Task: estimate the DFT-r2SCAN result for the V_Hf–H_i center in monoclinic hafnium(IV) oxide (P21/c, monoclinic) (in the q = -1 charge state).
Answer: Hf Bader charge (one atom, 3.0 Å from the defect center) 2.65 e, average net Bader charge of 2 oxygen atoms at a distance of 3.3 Å from the defect centre -1.30 e, Hf Bader charge (one atom, 3.3 Å from the defect center) 2.65 e, Hf Bader charge (one atom, 3.4 Å from the defect center) 2.65 e, O Bader charge (one atom, 3.4 Å from the defect center) -1.30 e and Hf Bader charge (one atom, 3.6 Å from the defect center) 2.64 e

Task: estimate the DFT-r2SCAN result for a Zn atom (bonded to 4 O; 3.48 Å from the defect) at an O vacancy holding one H (charge -1; as H on metal; the missing O was bonded to 2 In and 1 Zn; nearest metals In at 1.9 Å, Zn at 2.1 Å, In at 2.2 Å, In at 3.2 Å and Zn at 3.6 Å) in amorphous In-Zn-O with In:Zn = 1:1 (remark: such values missed their lab check; a learned potential made the glass; the structure isn't a minimum in HSE06; it may ionize in a larger cell; metals trap two of the electrons, and in HSE06 such forms are almost never as stable as charge +1).
Answer: ⁶⁷Zn quadrupolar coupling constant C_Q 11.8 MHz and electric field gradient asymmetry parameter 0.76

Task: estimate the DFT-HSE06 result for Re_C in 4H-carborundum (lattice site of multiplicity 2 and Wyckoff letter a, bonded to 4 Si, bond lengths averaging 1.89 Å) (remark: a further charge may be stable).
Answer: most positive stable charge state 3 e and lowest value of q among the stable charge states -1 e

Task: estimate the r2SCAN+rVV10 result for the band of the Si-H stretch of SiH3 bonded to N (2 modes per cell) at the reacting site after the step N-H* + SiH3(NiPr2) → N-SiH3* + HNiPr2 on β-Si3N4(0001) surface terminated with 6.0 NH2 and 6.0 NH per nm² (1.5 nm² surface cell) (remark: not checked against measurements; the product may have lower forms).
Answer: IR intensity per cell with the field normal to the surface 62 km/mol

Task: estimate the TASK on r2SCAN geometries result for β-phase Ga2O3 (C2/m) doped on Ga sites to Ti/(Ti + Ga) = 2.5 at.% (9.5×10²⁰ Ti atoms/cm³) (periodic supercell, dopant charge state q = 0, site next to 6 O, undoped r2SCAN cell parameters, SOC not included) (remark: not checked against measurements).
Answer: mean energy of the lowest majority-spin Ti d level in the conduction band (above the valence band edge) 5.07 eV, bottom of the lowest majority-spin Ti d level in the conduction band (above the valence band edge) 4.99 eV, top of the lowest majority-spin Ti d level in the conduction band (above the valence band edge) 5.16 eV, occupancy of the lowest majority-spin Ti d level in the conduction band 0.0 % and share on Ti of the lowest majority-spin Ti d level in the conduction band 88 %

Task: estimate the PBEsol + dilute-defect thermodynamics with r2SCAN vibrations result for interstitial Re in Al6Re (Cmcm) (Re-Al dumbbell on Al's site, oriented about ⟨-112⟩) (remark: not checked against measurements).
Answer: base-10 logarithm of the equilibrium number of defects per lattice site at 400 °C in the stoichiometric compound -17.8, log₁₀ of the thermal-equilibrium defect concentration per lattice site at 400 °C for an 0.2 at.% Al excess -24.6 and log₁₀ of the thermal-equilibrium defect concentration per lattice site at 400 °C for an 0.2 at.% Re excess -10.1

Task: estimate the DFT-HSE06 result for tetragonal (P42/nmc) ZrO2 with Ga on 6.25% of the cation sites and V on 6.25% of the cation sites (stress-free, one quasi-random Zr28Ga2V2O64 cell) (remark: not checked against measurements; the tetragonal cell is distorted, and is tetragonal only on average).
Answer: smallest of the three pseudocubic lattice parameters 5.067 Å, intermediate-length cell edge in the pseudocubic setting 5.084 Å and longest pseudocubic lattice constant 5.224 Å

Q: What does optB88-vdW//rev-vdW-DF2 give for the reaction Ru(chd)* → Ru* + chd* on Ru(10-15) (chd: 1,3-cyclohexadiene) (remark: this method puts whole depositions too far uphill)?
A: The reaction energy at infinite separation of the adsorbed species is -0.05 eV.

Q: What does HSE06 ΔSCF on r2SCAN geometries give for an O atom (neighbours Ga at 1.97 Å (which has 6 O), In at 2.10 Å (6 O), In at 2.11 Å (6 O), In at 2.40 Å (5 O)) in amorphous In-Ga-Zn oxide (In:Ga:Zn = 5:1:3) (defect-free, quenched sample 4) (remark: not checked against measurements; a learned potential made the glass)?
A: The O 1s chemical shift in binding energy, referenced to the average of all O sites in the defect-free film is -0.20 eV.

Task: estimate the PBEsol on HSE06 geometries result for the model's 73 C atoms bonded to four Si in the 4H-SiC in a stack of SiO2 layer on the 4H-SiC(11-20) surface (remark: atoms' shifts narrowly missed their lab check; one small model of the interface).
Answer: mean initial-state C 1s binding-energy shift (relative to the mean line inside the 4H-SiC) -0.02 eV, lowest initial-state C 1s binding-energy shift (relative to the mean line inside the 4H-SiC) -0.41 eV and highest initial-state C 1s binding-energy shift (relative to the mean line inside the 4H-SiC) 0.47 eV

Q: What does r2SCAN + SOC give for Zn3La2Ge6 (Cmcm, orthorhombic) (crystal structure from r2SCAN, cell edges c, a, b in order of increasing length)?
A: The ballistic-limit conductance per cross-sectional area, current crossing the (111) plane is 0.210 ×10¹⁵ S/m².

Q: What does harmonic transition-state theory on optB88-vdW//rev-vdW-DF2 give for the loss of one H atom from adsorbed CH2OH to the Hf/N-terminated HfN(100) surface, leaving HCHO* and H* (remark: the same calculation in rev-vdW-DF2 missed its lab check on barriers; the program warned about an electronic state)?
A: The log10 of the rate constant of the forward reaction in s⁻¹ at 200 °C is 6.1, the log10 of the rate constant of the forward reaction in s⁻¹ at 300 °C is 7.2, the log10 of the rate constant of the forward reaction in s⁻¹ at 400 °C is 7.9 and the log10 of the backward rate constant in site⁻¹ s⁻¹ at 300 °C and unit coverages is -2.6.